Computed values

According to HSE06 on r2SCAN geometries, a Zn atom (bonded to 5 O; to 4 O without the defect; 3.99 Å from the defect) at an O vacancy (charge 0; the missing O was bonded to 3 In and 1 Ga; nearest metals In at 2.2 Å, Ga at 2.2 Å, In at 2.4 Å, In at 2.8 Å and In at 3.0 Å) in low-density amorphous InGaZnO₄ (5.53 g/cm³) (remark: such values missed their lab check; a learned potential made the glass) has a C_Q(⁶⁷Zn) of 20.8 MHz. At the rev-vdW-DF2//r2SCAN+rVV10 level, the reaction C6H6N* + H2 → aniline + H* at a full inhibitor layer of aniline (bound by aniline → C6H6N* + ½ H2; 2.0 per nm²) on bare W(110) (1.48 nm² cell) (remark: r2SCAN+rVV10 missed its lab check on layers' densities and losses) shows a reaction energy with the products still adsorbed, referenced to the separated reactants of -0.93 eV, an energy of the separated products relative to the separated reactants of 1.87 eV, a net reaction energy with reactants and products at infinite separation and the surface annealed of 1.79 eV and a desorption energy E_des of the gas-phase product of 2.80 eV. At the r2SCAN meta-GGA level, an In atom (neighbours O at 2.15, 2.16, 2.18, 2.19 and 2.24 Å; nearest metal Zn at 3.00 Å; 3.81 Å from the defect) at an O vacancy (charge +1; the missing O was bonded to 3 In and 1 Zn; nearest metals In at 1.8 Å, In at 2.2 Å, Zn at 2.2 Å, In at 2.8 Å and In at 3.6 Å) in non-crystalline In-Zn oxide of metal composition In:Zn = 2:1 (remark: not checked against measurements; a learned potential made the glass; it may ionize in a larger cell; this method's Ga and In couplings were 30 to 70% too small in two measured radicals; the isotropic part lacks core polarization; this form is never the stable one in HSE06) shows a ¹¹⁵In isotropic hyperfine coupling constant of 85.9 MHz, a principal value of A(¹¹⁵In) with the smallest magnitude of 84.8 MHz, a middle eigenvalue of the In-115 hyperfine matrix (ordered by magnitude) of 85.2 MHz and a largest-magnitude eigenvalue of the In-115 hyperfine matrix of 87.8 MHz. According to DD-RSH-CAM, a Ru_In center in monoclinic ordered In₀.₁₂₅Al₀.₈₇₅N [Cm, #8] (an ordered alloy) (remark: less sure for a partly filled d or f shell) has a transition level ε(+3/+2) measured from the VBM of 0.39 eV, a transition level ε(+3/+2) measured down from the CBM of 4.83 eV, a transition level ε(+2/+1) measured from the VBM of 1.20 eV, a transition level ε(+2/+1) measured down from the CBM of 4.03 eV, a transition level ε(+1/0) measured from the VBM of 3.25 eV and a transition level ε(+1/0) measured down from the CBM of 1.98 eV.